Computed values

[r²SCAN+D4] InGa2AlAsP3 [Cm]: ε∞ (isotropic average) = 9.329, static refractive index n(0) averaged over directions = 3.054